First-principles data

Within HSE06 on r²SCAN geometries, an O atom (bonded to 1 In, 1 Ga and 2 Zn; 2.87 Å from the defect) at interstitial H (charge +1; as a hydroxyl; nearest metals Zn at 2.5 Å, Zn at 2.5 Å, In at 2.6 Å, Zn at 2.7 Å and Ga at 3.1 Å) in amorphous InGaZnO4 (remark: such values missed their lab check; a learned potential made the glass; includes a lasting rearrangement of the glass; the sign means little, as η is near 1) is found to have a ¹⁷O QCC (C_Q) of 2.15 MHz.
Within HSE06 on r²SCAN geometries, an O atom (bonded to 4 In at 2.17 to 2.23 Å) in amorphous In2O3 (quenched, defect-free, sample ID 2) (remark: such values missed their lab check; a learned potential made the glass) is found to have a ¹⁷O QCC (C_Q) of 2.75 MHz.
An O atom (bonded to 3 In and 1 Zn; 3.61 Å from the defect) at interstitial H (charge -1; as H on metal; nearest metals Zn at 1.7 Å, Zn at 1.7 Å, Zn at 1.8 Å, In at 2.9 Å and Zn at 3.3 Å) in amorphous phase of In-Ga-Zn-O with 5:1:6 cation stoichiometry was studied in LAK on r²SCAN geometries (remark: such values missed their lab check; a learned potential made the glass; usually not the lowest form at this charge; includes a lasting rearrangement of the glass), where its ¹⁷O QCC (C_Q) equals 1.86 MHz.
Within r²SCAN with semicore states, an O atom (bonded to 3 In at 2.08 to 2.27 Å) in amorphous phase of In-Ga-Zn-O with 10:1:1 cation stoichiometry (quenched, defect-free, sample ID 1) (remark: such values missed their lab check; a learned potential made the glass) is found to have a ¹⁷O QCC (C_Q) of -2.83 MHz.
An O atom (bonded to 2 In and 1 Ga; 3.46 Å from the defect) at an O vacancy (charge 0; the missing O was bonded to 3 In; nearest metals In at 1.9 Å, In at 1.9 Å, In at 2.0 Å, Ga at 3.5 Å and In at 3.8 Å) in amorphous phase of In-Ga-Zn-O with 3:1:1 cation stoichiometry was studied in LAK on r²SCAN geometries (remark: such values missed their lab check; a learned potential made the glass), where its ¹⁷O QCC (C_Q) equals 3.70 MHz.
Within HSE06 on r²SCAN geometries, an O atom (bonded to 2 Ga and 1 Zn; 2.91 Å from the defect) (the lower in coupling of 2 such) at an O vacancy (charge 0; the missing O was bonded to 3 Ga; nearest metals Ga at 1.6 Å, Ga at 1.7 Å, Ga at 2.4 Å, Ga at 2.8 Å and Zn at 3.1 Å) in amorphous GaZnO_x (Ga/Zn = 2/1) (remark: such values missed their lab check; a learned potential made the glass; includes a lasting rearrangement of the glass) is found to have a ¹⁷O QCC (C_Q) of 5.04 MHz.
Within HSE06 on r²SCAN geometries, an O atom (bonded to 4 In; 3.60 Å from the defect) at an O vacancy (charge 0; the missing O was bonded to 3 In and 1 Zn; nearest metals In at 1.9 Å, In at 2.0 Å, In at 2.4 Å, Zn at 2.7 Å and Ga at 3.6 Å) in amorphous phase of In-Ga-Zn-O with 4:1:1 cation stoichiometry (remark: such values missed their lab check; a learned potential made the glass; it may ionize in a larger cell) is found to have a ¹⁷O QCC (C_Q) of 0.99 MHz.
Within LAK on r²SCAN geometries, an O atom (bonded to 2 In and 2 Zn; 3.36 Å from the defect) at an O vacancy holding one H (charge -1; as H on metal; the missing O was bonded to 1 In, 1 Ga and 2 Zn; nearest metals Zn at 1.9 Å, Ga at 1.9 Å, Zn at 2.4 Å, In at 3.2 Å and Ga at 3.4 Å) in amorphous In-Ga-Zn oxide (In:Ga:Zn = 3:1:2) (remark: such values missed their lab check; a learned potential made the glass; it may ionize in a larger cell; metals trap two of the electrons, and in HSE06 such forms are almost never as stable as charge +1) is found to have a ¹⁷O QCC (C_Q) of -1.34 MHz.
An O atom (neighbours Ga at 1.84 Å (which has 3 O), Ga at 1.85 Å (4 O), In at 2.32 Å (5 O); 2.38 Å from the defect) at an O vacancy holding one H (charge -1; as H on metal; the missing O was bonded to 1 In, 1 Ga and 2 Zn; nearest metals In at 1.8 Å, Zn at 2.0 Å, Zn at 2.3 Å, Ga at 2.7 Å and Ga at 3.5 Å) in amorphous phase of In-Ga-Zn-O with 2:1:1 cation stoichiometry was studied in r²SCAN (remark: such values missed their lab check; a learned potential made the glass; it may ionize in a larger cell; metals trap two of the electrons, and in HSE06 such forms are almost never as stable as charge +1), where its ¹⁷O QCC (C_Q) equals 4.27 MHz and its quadrupolar asymmetry parameter ηQ equals 0.45.
An O atom (bonded to 1 In, 1 Ga and 1 Zn at 1.82 to 2.10 Å) in amorphous phase of In-Ga-Zn-O with 2:1:2 cation stoichiometry (quenched, defect-free, sample ID 1) was studied in LAK on r²SCAN geometries (remark: such values missed their lab check; a learned potential made the glass), where its ¹⁷O QCC (C_Q) equals 3.71 MHz.
Within r²SCAN, an O atom (bonded to 3 In and 1 Zn; 2.69 Å from the defect) at interstitial H (charge +1; as a hydroxyl; nearest metals Zn at 2.4 Å, In at 2.5 Å, In at 2.8 Å, In at 3.0 Å and In at 3.1 Å) in amorphous phase of In-Ga-Zn-O with 5:1:3 cation stoichiometry (remark: such values missed their lab check; a learned potential made the glass) is found to have a ¹⁷O QCC (C_Q) of 1.99 MHz and a quadrupolar asymmetry parameter ηQ of 0.74.
Within LAK on r²SCAN geometries, an O atom (bonded to 4 Zn; 2.65 Å from the defect) at interstitial H (charge +1; as a hydroxyl; nearest metals Zn at 2.3 Å, Zn at 2.4 Å, Zn at 2.4 Å, Zn at 2.6 Å and Zn at 2.6 Å) in amorphous In-Zn oxide (In:Zn = 1:3) (remark: such values missed their lab check; a learned potential made the glass) is found to have a ¹⁷O QCC (C_Q) of 3.79 MHz.
An O atom (neighbours Ga at 1.85 Å (which has 4 O), Zn at 1.98 Å (4 O), Zn at 2.00 Å (4 O), Zn at 2.31 Å (4 O); 3.37 Å from the defect) at an O vacancy holding one H (charge +1; as H on metal; the missing O was bonded to 2 Ga and 1 Zn; nearest metals Ga at 1.8 Å, Zn at 1.9 Å, Zn at 2.5 Å, Ga at 3.2 Å and Zn at 3.6 Å) in amorphous GaZnO_x (Ga/Zn = 1/2) was studied in LAK on r²SCAN geometries (remark: such values missed their lab check; a learned potential made the glass; includes a lasting rearrangement of the glass), where its ¹⁷O QCC (C_Q) equals 2.61 MHz and its quadrupolar asymmetry parameter ηQ equals 0.18.
Within r²SCAN, an O atom (bonded to 3 Ga; 3.78 Å from the defect) at an O vacancy (charge +2; the missing O was bonded to 3 Ga; nearest metals Ga at 2.6 Å, Ga at 2.8 Å, Ga at 2.8 Å, Ga at 3.0 Å and Ga at 3.2 Å) in amorphous Ga2O3 (remark: such values missed their lab check; a learned potential made the glass) is found to have a ¹⁷O QCC (C_Q) of 4.89 MHz and a quadrupolar asymmetry parameter ηQ of 0.67.
Within r²SCAN, an O atom (bonded to 1 Ga and 2 Zn; 3.35 Å from the defect) at interstitial H (charge -1; as H on metal; nearest metals Zn at 1.5 Å, In at 2.0 Å, In at 3.3 Å, Zn at 3.6 Å and In at 3.7 Å) in amorphous phase of In-Ga-Zn-O with 1:1:2 cation stoichiometry (remark: such values missed their lab check; a learned potential made the glass; usually not the lowest form at this charge; includes a lasting rearrangement of the glass) is found to have a ¹⁷O QCC (C_Q) of 6.54 MHz and a quadrupolar asymmetry parameter ηQ of 0.20.